Computed values

At the DD-RSH-CAM level, Ti in an interstitial position in 4H-silicon carbide (remark: this method failed its lab check on such levels) shows an ε(-/0) − Ev of 3.35 eV and an Ec − ε(-/0) of 0.01 eV. According to DFT-r2SCAN, Sc3OsZn2 (space group Cmmm) has a principal EFG component Vzz at the Os site of -13.4 ×10²¹ V/m², an asymmetry parameter η of the Os EFG tensor of 0.87, an Os quadrupolar coupling magnitude of 280 MHz and a highest pure quadrupole resonance frequency of osmium of 156 MHz. At the DFT-r2SCAN level, AcRuIrGe₂ (space group I4̄m2, no. 119) shows a principal EFG component Vzz at the Ru site of -1.29 ×10²¹ V/m², a Ru quadrupolar coupling magnitude of 14.3 MHz and a highest pure quadrupole resonance frequency of ruthenium of 4.29 MHz. According to r2SCAN+rVV10, I41md NbAs(001) on F-43m LiZnP(110) (remark: this method failed a lab check: work of separation) has a W_sep of 0.67 J m-2. At the r2SCAN with HSE06 band edges level, Mg on Sc's site in Sc4In2O9 (space group P-3c1) (site 4d at 1/3 2/3 0.31, in the growth that favours it most) (remark: further charges may be stable) shows a formation energy with the Fermi level at midgap of 0.00 eV. At the r2SCAN shifted to the HSE06 gap level, Sr2N2Cl (space group C2/c) shows an index of refraction at 589 nm of 1.99. At the HSE06 + spin-orbit coupling level, Ba₅Sb₂O₂ (space group P4/mmm, no. 123) shows a ni(300 K) of 7.5e+12 cm⁻³. According to HSE06 + spin-orbit coupling, hole-type charge carriers in Lu₂O₂(O₂) (space group C2/m, no. 12) has a Seebeck coefficient α for a doping density of 1e+18/cm³ at 900 K of 820 μV/K, a Seebeck coefficient α for a doping density of 1e+19/cm³ at 900 K of 622 μV/K, a Seebeck coefficient α for a doping density of 1e+20/cm³ at 900 K of 424 μV/K and a Seebeck coefficient α for a doping density of 1e+21/cm³ at 900 K of 238 μV/K. According to DFT-r2SCAN, V2Ni6Ir (space group C2/m) has a principal EFG component Vzz at the Ir site of -21.3 ×10²¹ V/m² and an asymmetry parameter η of the Ir EFG tensor of 0.22. At the r2SCAN with HSE06 band edges level, the O self-interstitial in tetragonal barium titanate (at the chemical potential limit most favorable to the defect) (remark: By its imaginary polar vibration the perfect crystal would distort at 0 K, and these numbers are for the undistorted form) shows a formation energy with the Fermi level at midgap of 2.87 eV. At the DFT-r2SCAN level, iridium-193 Mössbauer spectra of Mn₆RuIr (space group P4/m, no. 83) shows an Ir quadrupole splitting of 0.16 mm/s, a principal EFG component Vzz at the Ir site of 1.06 ×10²¹ V/m² and an asymmetry parameter η of the Ir EFG tensor of 0.00. According to r2SCAN+rVV10, C₁₄H₁₆CoO₉ (space group P1̄, no. 2) has a largest spin magnetic moment in an atom-centered sphere of 2.59 μB. At the DFT-r2SCAN level, Ag₂PF₆ (space group C2/c, no. 15) shows a reflectance at a wavelength of 450 nm of 7 %, a reflectance at a wavelength of 550 nm of 21 %, a reflectance at a wavelength of 633 nm of 34 % and a reflectance at a wavelength of 650 nm of 35 %. At the r2SCAN + spin-orbit coupling level, NaMnScF₆ (space group P4₂nm, no. 102) shows a magnetocrystalline anisotropy constant of -0.0086 MJ/m³ and a magnetic anisotropy ΔE of -0.0065 meV per magnetic atom. According to r2SCAN+rVV10, La₃AlO (space group Cmcm, no. 63) has an O quadrupolar coupling magnitude of 0.279 MHz and a highest pure quadrupole resonance frequency of oxygen of 0.082 MHz. At the HSE06 + spin-orbit coupling level, electron carriers in Ba₅Nb₂O₉(O₂) (space group C2/c, no. 15) shows a Seebeck coefficient α for a doping density of 1e+18/cm³ at 300 K of -584 μV/K, a Seebeck coefficient α for a doping density of 1e+19/cm³ at 300 K of -386 μV/K, a Seebeck coefficient α for a doping density of 1e+20/cm³ at 300 K of -191 μV/K and a Seebeck coefficient α for a doping density of 1e+21/cm³ at 300 K of -53 μV/K. According to r2SCAN+rVV10, hexagonal C(0001)/trigonal GeO₂(101̄0) has an interfacial dipole energy of -0.33 eV. According to r2SCAN+rVV10, Pd(111) on TiO2(110) (rutile structure) (remark: this method failed a lab check: a work of adhesion's change between two substrates) has a W_sep of 0.84 J m-2, a work of adhesion (capped at twice the metal surface energy) of 0.84 J m-2 and an equilibrium contact angle of 124 °. At the r2SCAN with HSE06 band edges level, vanadium at the Hf position in cotunnite hafnium oxide shows a ZPL energy for electron capture by the 0 charge state of 2.64 eV, a lattice reorganization energy λ (e⁻ capture, initial q = 0) of 0.81 eV, a mean phonon energy Eph for capture of an electron by the 0 charge state of 69 meV, a lower bound to the Huang-Rhys S factor for electron capture at a centre in charge state 0 of 11.8, a classical activation energy for non-radiative electron capture by a centre of charge 0 of 1.03 eV and an emission maximum assuming radiative electron capture by a center of charge 0 of 1.83 eV. At the r2SCAN + spin-orbit coupling level, hole-type charge carriers in ordered W₀.₅Mo₀.₅S₂ (space group P3̄m1, no. 164) (remark: The undoped crystal's own electrons and holes change the coefficient by 10 μV/K or more up to 10¹⁸ per cm³ at 900 K, and the second set's often at heavier doping and lower temperature too. Those values hang on the gap, and on giving electrons and holes the same relaxation time. r2SCAN usually makes a gap too narrow. HSE06 gives these bands a gap of 1.33 eV) shows a highest power factor normalised by the relaxation time at 300 K with a Seebeck coefficient of magnitude no less than 100 microvolts per K of 2.4 ×10¹⁰ W/(m K² s), a highest power factor normalised by the relaxation time at 600 K with a Seebeck coefficient of magnitude no less than 100 microvolts per K of 8.2 ×10¹⁰ W/(m K² s) and a highest power factor normalised by the relaxation time at 900 K with a Seebeck coefficient of magnitude no less than 100 microvolts per K of 21 ×10¹⁰ W/(m K² s). According to r2SCAN with HSE06 band edges, Al at the Ge position in MgGeTeO₆ (space group P3̄1c, no. 163) (in equilibrium with the competing phases the host would decompose into) (remark: further charges may be stable) has an E_f(q = 0, EF = E_VBM) of 1.78 eV. At the r2SCAN+rVV10 and r2SCAN level, BiTeI (space group P3m1) shows a polaron-renormalised hole mass of 1.2 m₀. At the r2SCAN with HSE06 band edges level, N at the O position in BaLa₂O₄ (space group Fd3̄m, no. 227) shows an unpaired electron count at charge 0 of 1 and an unpaired electron count at charge -1 of 0.00. According to HSE06 + spin-orbit coupling, electron carriers in Ba₅Ta₂O₉(O₂) (space group C2/c, no. 15) has a Seebeck coefficient α for a doping density of 1e+18/cm³ at 600 K of -657 μV/K, a Seebeck coefficient α for a doping density of 1e+19/cm³ at 600 K of -458 μV/K, a Seebeck coefficient α for a doping density of 1e+20/cm³ at 600 K of -262 μV/K and a Seebeck coefficient α for a doping density of 1e+21/cm³ at 600 K of -93 μV/K.